Computed values

MS-B86bl run on Ba2SrPd9 (space group C2/m) finished: N(E) within ~0.4 eV of E_F = 0.663 states/eV per atom